Zr2Co2Ga (Immm) by r²SCAN => ΔHf -0.39 eV atom⁻¹